Relaxed structures from a DFT study of these cases:
- a Si vacancy with added 3 H near the interface of SiO2 on the polar faces of 4H-SiC
- a Si vacancy near the interface of SiO2 on the polar faces of 4H-SiC

They can include metastable forms and reference structures, such as a clean host or a free molecule. Learned potentials proposed many of the starting structures, and made any amorphous part.

A periodic cell (C91H11O63Si119, charge +1), relaxed in r2SCAN:
284
Lattice="11.0972 0 0 -0.4268 11.089 0 -0.8096 0.6209 25.9901" pbc="T T T"
C 4.061 4.63 0.495
C 4.929 1.629 0.635
C 3.174 7.619 0.623
C 10.85 0.104 0.75
C 7.96 1.035 0.722
C 1.884 2.375 0.745
C 0.97 5.294 0.713
C 6.159 6.856 0.691
C 8.276 9.02 0.69
C 2.317 10.552 0.743
C 10.012 3.044 0.772
C 7.031 3.882 0.765
C 9.182 6.058 0.803
C 0.183 8.281 0.79
C 5.303 9.809 0.77
Si 3.624 2.892 1.218
Si 2.753 5.847 1.156
Si 6.593 2.167 1.333
Si 5.737 5.123 1.28
Si 7.853 7.315 1.339
Si 4.879 8.079 1.321
Si 1.895 8.812 1.328
Si 7.032 10.314 1.254
Si 4.032 11.036 1.345
Si 1.458 0.653 1.362
Si 0.603 3.571 1.367
Si 8.735 4.309 1.376
Si -0.227 6.579 1.421
Si 9.982 9.492 1.362
Si 9.631 1.357 1.479
C 3.616 2.889 3.15
C 2.746 5.834 3.114
C 1.465 0.66 3.246
C 6.591 2.141 3.223
C 0.615 3.6 3.249
C 5.726 5.102 3.184
C 7.873 7.31 3.224
C 4.876 8.064 3.207
C 1.901 8.797 3.22
C 9.996 9.512 3.247
C 7.031 10.303 3.179
C 4.031 11.027 3.228
C 9.598 1.379 3.318
C 8.732 4.347 3.252
C -0.225 6.563 3.277
Si 6.167 0.42 3.846
Si 3.18 1.17 3.84
Si 5.305 3.377 3.826
Si 2.336 4.116 3.804
Si 7.434 5.585 3.841
Si 4.445 6.332 3.807
Si 1.493 7.063 3.835
Si 6.588 8.563 3.823
Si 3.603 9.299 3.849
Si 0.206 1.886 3.905
Si 8.294 2.623 3.875
Si 10.441 4.834 3.877
Si 9.578 7.796 3.875
Si 0.614 10.018 3.865
Si 8.722 10.742 3.883
C 6.164 0.406 5.744
C 3.177 1.162 5.748
C 5.307 3.37 5.732
C 2.337 4.113 5.721
C 7.437 5.585 5.737
C 4.448 6.332 5.716
C 1.487 7.064 5.736
C 6.585 8.555 5.727
C 3.601 9.294 5.748
C 0.195 1.887 5.783
C 8.291 2.621 5.761
C 10.437 4.839 5.76
C 9.579 7.797 5.762
C 0.613 10.021 5.764
C 8.718 10.745 5.769
Si 5.724 5.1 6.345
Si 1.474 0.659 6.391
Si 9.573 1.385 6.374
Si 6.58 2.128 6.365
Si 3.606 2.881 6.371
Si 0.634 3.617 6.367
Si 8.723 4.35 6.361
Si 2.756 5.831 6.361
Si -0.222 6.568 6.359
Si 7.86 7.317 6.351
Si 4.878 8.057 6.352
Si 1.899 8.789 6.37
Si 10.003 9.521 6.389
Si 7.01 10.268 6.383
Si 4.029 11.017 6.374
C 8.725 4.346 8.244
C 5.719 5.101 8.235
C -0.221 6.572 8.242
C 7.855 7.322 8.234
C 1.469 0.66 8.287
C 9.57 1.38 8.252
C 6.573 2.118 8.254
C 3.605 2.875 8.277
C 0.637 3.617 8.251
C 2.749 5.827 8.265
C 4.877 8.055 8.255
C 1.892 8.792 8.268
C 9.999 9.525 8.28
C 7.007 10.271 8.282
C 4.024 11.013 8.277
Si 10.033 3.093 8.844
Si 6.987 3.849 8.828
Si 9.156 6.101 8.822
Si 7.868 0.911 8.908
Si 4.874 1.643 8.929
Si 1.901 2.39 8.916
Si 4.025 4.596 8.903
Si 1.042 5.334 8.899
Si 6.157 6.819 8.872
Si 3.171 7.553 8.879
Si 0.185 8.29 8.894
Si 8.286 9.034 8.903
Si 5.298 9.78 8.903
Si 2.321 10.516 8.906
Si -0.674 11.255 8.905
C 10.046 3.076 10.71
C 6.977 3.842 10.685
C 9.152 6.104 10.677
C 7.868 0.917 10.82
C 1.899 2.397 10.829
C 4.027 4.6 10.817
C 1.037 5.328 10.816
C 6.152 6.819 10.778
C 3.143 7.551 10.787
C 0.174 8.284 10.792
C 8.276 9.031 10.811
C 5.293 9.781 10.815
C 2.315 10.517 10.802
C -0.68 11.258 10.804
C 4.87 1.643 10.866
Si 8.727 4.337 11.102
Si 1.458 0.666 11.412
Si 6.596 2.158 11.448
Si 5.758 5.082 11.381
Si 2.748 5.828 11.441
Si -0.268 6.549 11.404
Si 7.87 7.28 11.396
Si 4.873 8.054 11.391
Si 1.874 8.799 11.411
Si 9.994 9.531 11.409
Si 7.003 10.28 11.44
Si 9.577 1.409 11.459
Si 3.589 2.891 11.498
Si 0.596 3.606 11.456
Si 4.007 10.994 11.477
C 8.754 4.283 12.828
C 4.587 7.967 13.245
C 1.463 0.668 13.273
C 5.819 5.066 13.264
C 2.766 5.851 13.348
C -0.29 6.514 13.312
C 7.95 7.147 13.284
C 1.841 8.787 13.29
C 9.992 9.533 13.285
C 6.998 10.387 13.313
C 6.607 2.192 13.379
C 0.565 3.611 13.416
C 4.007 10.989 13.408
C 9.582 1.422 13.45
C 3.575 2.915 13.471
H 7.148 7.74 13.729
H 6.709 9.421 13.736
Si 7.653 5.365 13.806
Si 8.359 2.84 13.894
Si 10.196 4.765 13.863
Si 4.567 6.26 13.933
Si 1.411 7.06 13.911
Si 9.588 7.791 13.886
Si 0.586 10.053 13.907
Si 6.148 0.474 13.983
Si 3.144 1.146 13.976
Si 0.216 1.863 14.007
Si 5.339 3.408 13.966
Si 8.706 10.756 13.965
Si 2.242 4.177 14.059
Si 3.515 9.26 14.061
C 8.721 4.36 15.157
H 1.276 7.14 15.359
O 9.56 7.919 15.514
O 6.047 0.484 15.596
O 2.947 1.015 15.606
O 5.513 3.636 15.595
O 4.846 6.193 15.554
O 0.65 10.213 15.551
O 8.675 10.456 15.585
O 0.429 1.662 15.667
O 1.999 4.504 15.667
O 3.33 8.967 15.664
O 7.036 8.497 16.029
Si 1.521 0.545 16.249
H 8.697 4.403 16.243
Si 8.582 8.982 16.268
H 6.725 7.666 16.403
Si 5.199 4.918 16.53
H 10.407 1.814 17.104
Si 2.409 5.154 17.11
O 2.495 6.771 17.097
Si 3.116 8.273 17.14
Si 6.223 0.825 17.155
O 7.451 1.862 17.316
O 3.89 4.58 17.404
O 6.287 5.324 17.648
O 4.881 1.536 17.735
O 4.601 8.236 17.772
O 9.026 9.006 17.804
O 1.22 11.503 17.845
O 6.093 10.507 17.903
O 10.014 1.563 17.951
O 2.119 9.119 18.089
O 1.509 4.611 18.333
Si 8.612 2.198 18.397
O 8.74 3.819 18.536
Si 5.633 9.137 18.635
O 8.992 6.523 18.727
Si 8.492 8.046 18.995
O 6.874 8.161 18.986
Si 1.495 10.335 18.97
Si 4.561 2.259 19.156
O 2.996 2.632 19.296
Si 5.896 5.087 19.259
O 5.487 3.537 19.422
Si 8.723 5.119 19.507
Si 1.884 3.735 19.666
H 4.849 6.002 19.702
O 0.094 10.023 19.696
O 8.168 1.482 19.78
O 4.892 9.571 19.989
O 7.238 5.288 20.136
O 0.524 3.034 20.199
O 2.539 10.692 20.172
O 4.998 1.187 20.275
O 9.076 8.601 20.378
O 9.808 4.909 20.674
Si 4.092 10.789 20.67
O 2.438 4.692 20.878
Si -0.974 9.728 20.876
Si 8.679 1.2 21.285
Si -0.51 3.636 21.31
O 9.28 11.032 21.325
O 9.522 2.514 21.734
O 1.051 6.733 21.756
O -0.199 9.075 22.138
O 7.364 0.955 22.216
Si 1.657 5.284 22.178
O 4.537 10.694 22.222
O 0.425 4.246 22.507
Si 0.197 7.657 22.778
Si 5.639 11.542 23.073
O 9.963 6.812 23.201
O 2.544 5.547 23.505
O 5.235 1.586 23.837
O 8.834 4.46 24.088
O 1.141 7.901 24.076
O 4.083 3.7 24.208
O 9.767 2.029 24.307
O 5.093 5.981 24.309
O 3.941 8.173 24.263
O 6.681 8.244 24.268
O 2.39 10.105 24.322
O 8.714 10.368 24.322
O 6.168 10.656 24.304
O 0.001 11.235 24.321
O 2.626 1.572 24.352
Si 9.588 5.878 24.46
Si 3.682 5.181 24.599
Si 4.072 2.206 24.74
Si 5.327 7.507 24.811
Si 2.448 8.554 24.765
Si 7.32 9.666 24.825
Si 1.502 11.31 24.888
Si 9.634 11.621 24.874
Si 8.8 3.119 25.032
O 7.449 2.135 25.316
O -0.097 5.658 25.277
O 8.546 6.761 25.347
H 0.993 3.007 25.639
H 6.254 4.491 25.661
H -0.646 8.855 25.685
H 4.461 10.439 25.667

A periodic cell (C91H11O63Si119, charge -1), relaxed in r2SCAN:
284
Lattice="11.0972 0 0 -0.4268 11.089 0 -0.8096 0.6209 25.9901" pbc="T T T"
C 4.061 4.631 0.501
C 4.932 1.629 0.641
C 3.173 7.621 0.629
C 7.96 1.038 0.73
C 0.971 5.297 0.723
C 6.158 6.858 0.697
C 8.275 9.023 0.695
C 10.85 0.107 0.757
C 1.885 2.377 0.752
C 10.013 3.048 0.779
C 7.032 3.885 0.772
C 9.182 6.062 0.81
C 0.183 8.284 0.797
C 5.303 9.811 0.777
C 2.317 10.555 0.752
Si 3.625 2.893 1.23
Si 2.753 5.848 1.169
Si 6.595 2.17 1.345
Si 5.738 5.125 1.293
Si 7.853 7.317 1.35
Si 4.878 8.081 1.333
Si 1.895 8.814 1.341
Si 7.032 10.317 1.268
Si 1.459 0.656 1.375
Si 0.605 3.574 1.379
Si 8.736 4.313 1.387
Si -0.226 6.58 1.431
Si 9.982 9.495 1.373
Si 4.033 11.038 1.358
Si 9.632 1.36 1.49
C 2.748 5.837 3.12
C 6.592 2.145 3.23
C 3.618 2.892 3.156
C 5.726 5.106 3.19
C 7.873 7.314 3.229
C 4.877 8.067 3.213
C 1.902 8.8 3.227
C 7.032 10.306 3.186
C 4.032 11.03 3.235
C 1.466 0.662 3.253
C 9.6 1.382 3.323
C 0.616 3.603 3.255
C 8.733 4.351 3.257
C -0.224 6.566 3.282
C 9.997 9.515 3.252
Si 5.307 3.381 3.841
Si 2.338 4.119 3.819
Si 4.446 6.335 3.824
Si 6.589 8.565 3.838
Si 6.168 0.423 3.86
Si 3.182 1.172 3.855
Si 0.208 1.889 3.918
Si 8.296 2.626 3.888
Si 10.443 4.838 3.89
Si 7.436 5.589 3.854
Si 1.494 7.066 3.85
Si 9.579 7.799 3.888
Si 3.604 9.301 3.865
Si 0.615 10.021 3.879
Si 8.723 10.745 3.897
C 6.165 0.411 5.75
C 5.308 3.375 5.738
C 2.339 4.119 5.727
C 7.438 5.59 5.742
C 4.449 6.337 5.723
C 1.489 7.067 5.742
C 6.586 8.559 5.733
C 3.179 1.167 5.755
C 0.197 1.891 5.789
C 8.293 2.625 5.765
C 10.44 4.843 5.765
C 9.58 7.801 5.767
C 3.602 9.298 5.755
C 0.615 10.024 5.769
C 8.719 10.748 5.774
Si 1.476 0.662 6.407
Si 9.575 1.388 6.388
Si 6.581 2.132 6.379
Si 3.608 2.887 6.389
Si 0.636 3.622 6.383
Si 8.724 4.354 6.375
Si 5.725 5.106 6.365
Si 2.758 5.837 6.384
Si -0.22 6.572 6.375
Si 7.86 7.322 6.37
Si 4.879 8.061 6.377
Si 1.901 8.793 6.393
Si 10.005 9.525 6.404
Si 7.01 10.271 6.401
Si 4.032 11.02 6.394
C 8.727 4.35 8.245
C 5.721 5.109 8.242
C -0.217 6.576 8.246
C 7.856 7.326 8.241
C 1.472 0.664 8.292
C 9.573 1.385 8.254
C 6.575 2.124 8.255
C 3.607 2.881 8.283
C 0.64 3.622 8.257
C 2.753 5.834 8.273
C 4.878 8.059 8.264
C 1.897 8.794 8.274
C 10.002 9.529 8.284
C 7.007 10.275 8.287
C 4.027 11.017 8.284
Si 6.986 3.856 8.843
Si 9.159 6.107 8.834
Si 7.869 0.917 8.918
Si 4.876 1.648 8.944
Si 1.905 2.395 8.932
Si 10.036 3.098 8.856
Si 4.028 4.606 8.925
Si 1.049 5.341 8.919
Si 6.154 6.83 8.905
Si 3.177 7.56 8.925
Si 0.191 8.296 8.912
Si 8.287 9.04 8.918
Si 5.299 9.777 8.935
Si 2.325 10.516 8.924
Si -0.671 11.258 8.918
C 10.051 3.082 10.712
C 6.979 3.85 10.688
C 9.161 6.106 10.676
C 7.873 0.929 10.817
C 1.902 2.401 10.834
C 4.032 4.607 10.827
C 1.046 5.334 10.823
C 6.156 6.83 10.792
C 3.176 7.563 10.804
C 0.18 8.289 10.799
C 8.28 9.038 10.813
C 5.297 9.783 10.825
C 2.318 10.518 10.808
C -0.677 11.263 10.807
C 4.873 1.65 10.866
Si 8.73 4.342 11.11
Si 1.465 0.665 11.422
Si 5.765 5.1 11.403
Si -0.263 6.552 11.414
Si 7.874 7.279 11.402
Si 1.889 8.787 11.435
Si 9.997 9.531 11.418
Si 7.001 10.29 11.441
Si 9.579 1.414 11.466
Si 6.598 2.168 11.455
Si 3.596 2.9 11.509
Si 0.601 3.614 11.467
Si 2.76 5.847 11.47
Si 4.885 8.06 11.529
Si 4.017 10.993 11.49
C 8.752 4.291 12.831
C 1.463 0.667 13.279
C 5.812 5.089 13.278
C -0.284 6.519 13.315
C 7.973 7.154 13.281
C 1.847 8.798 13.308
C 9.991 9.544 13.289
C 7.012 10.412 13.306
C 6.603 2.203 13.383
C 0.562 3.609 13.421
C 2.772 5.837 13.369
C 4.821 8.043 13.356
C 4.006 10.985 13.402
C 9.582 1.427 13.451
C 3.573 2.915 13.469
H 7.114 7.729 13.635
H 6.65 9.431 13.635
Si 7.646 5.379 13.802
Si 8.356 2.849 13.892
Si 10.196 4.771 13.861
Si 4.562 6.359 13.912
Si 1.425 7.062 13.904
Si 9.593 7.796 13.877
Si 0.599 10.03 13.901
Si 6.139 0.474 13.962
Si 3.155 1.136 13.967
Si 0.217 1.863 14.003
Si 5.334 3.434 13.962
Si 2.242 4.192 14.048
Si 3.575 9.177 14.009
Si 8.707 10.756 13.955
C 8.722 4.365 15.156
H 1.263 7.132 15.353
O 9.55 7.933 15.508
H 6.428 8.406 15.476
O 6.052 0.464 15.587
O 2.949 1.021 15.603
O 5.504 3.631 15.599
O 4.789 6.177 15.558
O 0.645 10.209 15.552
O 8.667 10.462 15.584
O 0.421 1.656 15.671
O 1.996 4.474 15.676
O 3.327 8.95 15.654
Si 1.525 0.539 16.23
H 8.697 4.411 16.241
O 7.038 8.399 16.223
Si 8.556 8.98 16.252
Si 5.188 4.929 16.514
Si 6.214 0.802 17.141
H 10.4 1.759 17.082
Si 2.413 5.141 17.1
O 2.468 6.756 17.117
Si 3.107 8.255 17.108
O 7.442 1.838 17.321
O 3.891 4.574 17.424
O 4.879 1.521 17.736
O 6.284 5.276 17.653
O 4.574 8.206 17.79
O 8.994 8.999 17.797
O 1.224 11.501 17.836
O 10.013 1.546 17.945
O 6.074 10.486 17.901
O 2.112 9.103 18.078
O 1.51 4.593 18.334
Si 8.611 2.177 18.384
O 8.743 3.795 18.542
Si 5.629 9.098 18.615
O 8.985 6.503 18.727
Si 1.501 10.324 18.943
Si 8.475 8.027 18.977
O 6.865 8.153 19.054
Si 4.56 2.243 19.153
Si 5.884 5.065 19.245
O 2.992 2.607 19.31
O 5.474 3.518 19.457
Si 8.707 5.102 19.499
Si 1.884 3.719 19.657
H 4.846 5.982 19.706
O 0.101 10.024 19.69
O 8.174 1.466 19.777
O 4.893 9.552 19.979
O 7.227 5.261 20.135
O 0.523 3.022 20.202
O 2.538 10.677 20.162
O 4.998 1.169 20.275
O 9.1 8.567 20.358
Si 4.093 10.767 20.65
O 9.791 4.889 20.677
O 2.434 4.67 20.884
Si -0.971 9.707 20.853
Si 8.681 1.178 21.276
Si -0.517 3.62 21.303
O 9.271 11.002 21.321
O 9.529 2.487 21.739
O 1.054 6.718 21.763
O -0.194 9.066 22.128
O 7.363 0.942 22.214
Si 1.653 5.264 22.178
O 4.535 10.678 22.212
O 0.413 4.234 22.507
Si 0.201 7.652 22.774
Si 5.632 11.529 23.06
O 9.967 6.811 23.208
O 2.537 5.522 23.511
O 5.227 1.573 23.83
O 8.835 4.462 24.095
O 1.146 7.9 24.073
O 4.103 3.699 24.221
O 9.768 2.033 24.318
O 5.085 5.987 24.311
O 3.939 8.179 24.27
O 6.678 8.245 24.277
O 2.385 10.108 24.33
O 8.711 10.374 24.331
O 6.164 10.654 24.3
O 0.001 11.241 24.33
O 2.627 1.576 24.361
Si 9.591 5.88 24.468
Si 3.68 5.176 24.608
Si 4.078 2.202 24.747
Si 5.324 7.51 24.821
Si 2.446 8.556 24.774
Si 7.316 9.671 24.833
Si 1.501 11.315 24.901
Si 9.633 11.625 24.885
Si 8.799 3.123 25.043
O 7.446 2.141 25.32
O -0.095 5.659 25.283
O 8.546 6.762 25.35
H 0.993 3.009 25.647
H 6.254 4.493 25.668
H -0.646 8.859 25.691
H 4.462 10.442 25.674

A periodic cell (C91H11O63Si119, net moment 1 μB), relaxed in r2SCAN:
284
Lattice="11.0972 0 0 -0.4268 11.089 0 -0.8096 0.6209 25.9901" pbc="T T T"
C 4.06 4.633 0.5
C 4.931 1.632 0.641
C 3.172 7.623 0.627
C 7.959 1.038 0.729
C 0.971 5.298 0.721
C 6.158 6.86 0.696
C 8.276 9.024 0.696
C 2.317 10.556 0.75
C 10.849 0.109 0.755
C 1.885 2.379 0.75
C 10.012 3.049 0.777
C 7.031 3.886 0.77
C 9.182 6.063 0.808
C 0.182 8.286 0.795
C 5.302 9.813 0.776
Si 3.624 2.895 1.227
Si 2.752 5.85 1.165
Si 6.594 2.172 1.341
Si 5.737 5.127 1.289
Si 7.853 7.318 1.347
Si 4.878 8.082 1.329
Si 1.894 8.815 1.337
Si 7.032 10.318 1.263
Si 1.458 0.658 1.371
Si 0.604 3.575 1.375
Si 8.736 4.314 1.383
Si -0.227 6.582 1.428
Si 9.982 9.496 1.37
Si 4.032 11.039 1.355
Si 9.632 1.362 1.487
C 2.747 5.839 3.12
C 6.591 2.147 3.228
C 3.616 2.894 3.155
C 5.725 5.107 3.189
C 7.873 7.315 3.229
C 4.876 8.068 3.212
C 1.901 8.802 3.225
C 7.031 10.307 3.185
C 4.032 11.032 3.234
C 1.465 0.664 3.252
C 9.599 1.383 3.322
C 0.615 3.604 3.254
C 8.732 4.352 3.256
C -0.225 6.568 3.281
C 9.997 9.517 3.252
Si 5.306 3.382 3.836
Si 2.337 4.121 3.815
Si 7.435 5.59 3.849
Si 4.445 6.337 3.818
Si 1.493 7.068 3.845
Si 6.589 8.567 3.832
Si 6.167 0.424 3.855
Si 3.181 1.174 3.85
Si 0.207 1.891 3.913
Si 8.295 2.628 3.883
Si 10.442 4.839 3.885
Si 9.579 7.8 3.882
Si 3.603 9.303 3.859
Si 0.615 10.022 3.874
Si 8.723 10.746 3.892
C 6.164 0.412 5.749
C 5.307 3.376 5.737
C 2.338 4.12 5.727
C 7.437 5.591 5.741
C 4.449 6.338 5.723
C 1.488 7.069 5.741
C 6.585 8.561 5.732
C 3.178 1.168 5.754
C 0.196 1.892 5.788
C 8.292 2.626 5.764
C 10.438 4.845 5.764
C 9.58 7.803 5.765
C 3.601 9.299 5.755
C 0.615 10.025 5.769
C 8.719 10.75 5.773
Si 1.476 0.664 6.401
Si 9.574 1.39 6.383
Si 6.58 2.133 6.373
Si 3.607 2.888 6.382
Si 0.635 3.623 6.377
Si 8.722 4.355 6.368
Si 5.724 5.106 6.356
Si 2.756 5.838 6.376
Si -0.221 6.574 6.367
Si 7.859 7.323 6.36
Si 4.878 8.062 6.368
Si 1.9 8.794 6.385
Si 10.004 9.527 6.397
Si 7.01 10.273 6.393
Si 4.031 11.021 6.387
C 8.724 4.352 8.245
C 5.719 5.108 8.24
C -0.219 6.579 8.243
C 7.856 7.329 8.237
C 1.472 0.666 8.292
C 9.572 1.387 8.255
C 6.574 2.125 8.257
C 3.607 2.881 8.283
C 0.638 3.623 8.256
C 2.751 5.835 8.273
C 4.877 8.061 8.263
C 1.896 8.795 8.275
C 10.003 9.531 8.283
C 7.008 10.277 8.286
C 4.027 11.017 8.285
Si 6.986 3.856 8.838
Si 9.157 6.108 8.824
Si 7.869 0.918 8.914
Si 4.876 1.648 8.939
Si 1.903 2.397 8.925
Si 10.033 3.102 8.851
Si 4.026 4.605 8.916
Si 1.044 5.342 8.909
Si 6.156 6.827 8.887
Si 3.174 7.561 8.909
Si 0.188 8.297 8.904
Si 8.288 9.043 8.908
Si 5.302 9.781 8.922
Si 2.324 10.518 8.917
Si -0.671 11.261 8.912
C 10.045 3.09 10.714
C 6.976 3.848 10.69
C 9.156 6.109 10.671
C 7.873 0.928 10.82
C 1.9 2.404 10.834
C 4.029 4.605 10.824
C 1.039 5.337 10.82
C 6.152 6.826 10.784
C 3.169 7.56 10.806
C 0.179 8.291 10.798
C 8.284 9.042 10.807
C 5.303 9.78 10.829
C 2.319 10.519 10.808
C -0.676 11.267 10.807
C 4.873 1.647 10.87
Si 8.724 4.349 11.11
Si 1.464 0.669 11.418
Si 5.762 5.091 11.394
Si -0.269 6.555 11.409
Si 7.867 7.293 11.389
Si 4.874 8.05 11.447
Si 1.883 8.793 11.424
Si 10 9.536 11.413
Si 7.015 10.288 11.44
Si 9.581 1.422 11.461
Si 6.598 2.164 11.454
Si 3.593 2.897 11.504
Si 0.596 3.617 11.462
Si 2.749 5.837 11.453
Si 4.016 10.993 11.484
C 8.741 4.304 12.835
C 8.044 7.104 13.233
C 1.47 0.671 13.277
C 5.802 5.076 13.276
C -0.286 6.524 13.316
C 4.782 8.004 13.341
C 1.853 8.793 13.304
C 10.001 9.555 13.289
C 7.048 10.407 13.312
C 9.595 1.451 13.446
C 6.607 2.187 13.391
C 0.56 3.619 13.42
C 2.759 5.836 13.358
C 4.014 10.976 13.411
C 3.573 2.914 13.471
H 5.768 8.232 13.748
H 6.873 9.406 13.708
Si 7.625 5.392 13.826
Si 8.356 2.856 13.897
Si 10.188 4.782 13.865
Si 4.518 6.276 13.919
Si 1.417 7.062 13.908
Si 9.596 7.818 13.888
Si 0.604 10.042 13.901
Si 6.155 0.455 13.971
Si 3.157 1.141 13.972
Si 0.226 1.874 14.005
Si 5.335 3.415 13.968
Si 3.527 9.211 14.031
Si 8.739 10.791 13.958
Si 2.234 4.187 14.051
C 8.713 4.375 15.163
H 1.273 7.139 15.358
O 9.559 7.943 15.518
O 6.064 0.416 15.597
O 2.959 1.02 15.606
O 5.507 3.625 15.602
O 4.768 6.162 15.552
O 0.665 10.21 15.551
O 8.729 10.514 15.592
O 0.434 1.661 15.669
O 1.994 4.487 15.672
O 3.355 8.951 15.666
O 7.085 8.453 15.953
H 6.355 9.055 16.13
Si 1.532 0.543 16.237
H 8.689 4.417 16.248
Si 8.591 9.024 16.243
Si 5.184 4.921 16.521
H 10.405 1.773 17.096
Si 2.408 5.138 17.107
O 2.473 6.757 17.119
Si 3.109 8.253 17.128
Si 6.219 0.779 17.152
O 7.447 1.81 17.321
O 3.886 4.565 17.42
O 6.279 5.293 17.646
O 4.882 1.478 17.752
O 4.584 8.206 17.797
O 8.981 9.019 17.799
O 1.227 11.502 17.84
O 6.084 10.425 17.861
O 10.015 1.544 17.951
O 2.121 9.111 18.083
O 1.506 4.591 18.335
Si 8.61 2.172 18.39
O 8.731 3.793 18.526
O 8.988 6.504 18.71
Si 5.617 9.087 18.667
Si 8.479 8.025 18.973
O 6.863 8.135 19.036
Si 1.497 10.329 18.955
Si 4.563 2.236 19.157
Si 5.893 5.06 19.244
O 2.999 2.612 19.299
O 5.497 3.505 19.422
Si 8.716 5.101 19.487
Si 1.886 3.717 19.662
H 4.844 5.961 19.712
O 0.095 10.02 19.686
O 8.165 1.461 19.777
O 4.892 9.569 20.008
O 7.236 5.264 20.125
O 0.53 3.011 20.202
O 2.534 10.68 20.172
O 4.993 1.177 20.293
O 9.093 8.57 20.354
O 9.804 4.885 20.655
Si 4.08 10.782 20.683
O 2.436 4.672 20.881
Si -0.975 9.707 20.858
Si 8.677 1.179 21.281
Si -0.513 3.618 21.3
O 9.268 11.003 21.316
O 9.524 2.491 21.73
O 1.052 6.719 21.757
O -0.197 9.063 22.125
O 7.36 0.94 22.214
Si 1.653 5.268 22.178
O 4.525 10.687 22.236
O 0.415 4.235 22.501
Si 0.2 7.65 22.775
Si 5.634 11.537 23.077
O 9.966 6.809 23.204
O 2.537 5.53 23.508
O 5.234 1.587 23.837
O 8.834 4.462 24.092
O 1.145 7.9 24.071
O 4.093 3.702 24.217
O 9.766 2.033 24.312
O 5.085 5.987 24.31
O 3.939 8.18 24.268
O 6.677 8.248 24.273
O 2.383 10.108 24.327
O 8.712 10.374 24.328
O 6.166 10.658 24.31
O 0.001 11.242 24.326
O 2.629 1.575 24.357
Si 9.589 5.88 24.467
Si 3.679 5.181 24.606
Si 4.075 2.207 24.748
Si 5.324 7.511 24.819
Si 2.446 8.557 24.771
Si 7.319 9.67 24.834
Si 1.5 11.315 24.897
Si 9.633 11.627 24.882
Si 8.799 3.124 25.04
O 7.448 2.14 25.32
O -0.096 5.66 25.281
O 8.545 6.764 25.349
H 0.993 3.011 25.645
H 6.253 4.495 25.666
H -0.647 8.86 25.69
H 4.46 10.442 25.673
